## calcite-type magnesium carbonate, neutral O vacancy (V(O)), cell size N_atoms = 30
DFT-PBEsol results
mean outward displacement of first-shell atoms from the defect site: -0.179 Å
max. displacement of host atoms: 0.180 Å

## YSi2TaO8 (I-4m2), neutral Si vacancy (V(Si)) (site 1 of 2), cell size N_atoms = 36
DFT-r2SCAN results
mean outward displacement of first-shell atoms from the defect site: 0.097 Å
max. displacement of host atoms: 0.282 Å

## BeBr2 (Ibam), neutral Br vacancy, 30-atom cell
PBE+D3(BJ) results
mean outward displacement of first-shell atoms from the defect site: 0.010 Å
max. displacement of host atoms: 0.342 Å

## Ge3Si5 (Cm), neutral Ge vacancy (V(Ge)) (site 1 of 3), cell size N_atoms = 32
DFT-PBEsol results
mean outward displacement of first-shell atoms from the defect site: -0.633 Å
max. displacement of host atoms: 2.288 Å

## CrW3C2N2 (Fmm2), neutral antisite Cr on the W sublattice (Cr(W)) (next to 4 C and 2 N), biaxial ε_∥ = -2.4%, (001) plane in the ordered lattice's basis, cell size 24 atoms
DFT-PBEsol results
mean outward displacement of first-shell atoms from the defect site: -0.037 Å
max. displacement of host atoms: 0.040 Å

## Ba2BiSbO4Cl2 (Amm2), neutral antisite Bi on the Ba sublattice (Bi(Ba)) (site 2 of 2), cell size N_atoms = 30
DFT-r2SCAN results
mean outward displacement of first-shell atoms from the defect site: -0.018 Å
max. displacement of host atoms: 0.111 Å

## MgZn3O4 (P3m1), neutral Zn vacancy (V(Zn)) (site 1 of 3), cell size N_atoms = 32
DFT-PBEsol results
mean outward displacement of first-shell atoms from the defect site: 0.188 Å
max. displacement of host atoms: 0.346 Å

## GeSi2N4 (Cc), neutral Si vacancy (V(Si)) (site 1 of 2), cell size N_atoms = 28
DFT-PBE results
mean outward displacement of first-shell atoms from the defect site: 0.185 Å
max. displacement of host atoms: 0.278 Å

## wurtzite beryllium oxide (P63mc), neutral O vacancy (V(O)), cell size N_atoms = 36
DFT-PBEsol results
mean outward displacement of first-shell atoms from the defect site: -0.047 Å
max. displacement of host atoms: 0.052 Å

## NbSiC2 (P63mc), neutral antisite C on the Si sublattice (C(Si)), cell size N_atoms = 32
DFT-r2SCAN results
mean outward displacement of first-shell atoms from the defect site: -0.219 Å
max. displacement of host atoms: 0.371 Å

## NiCu (P4/nmm), neutral antisite Cu on the Ni sublattice (Cu(Ni)), cell size N_atoms = 32
DFT-PBEsol results
mean outward displacement of first-shell atoms from the defect site: 0.012 Å
max. displacement of host atoms: 0.017 Å

## MgZn4O5 (I-4), neutral O vacancy (next to 4 Zn), 40-atom cell
DFT-PBEsol results
mean outward displacement of first-shell atoms from the defect site: -0.218 Å
max. displacement of host atoms: 0.219 Å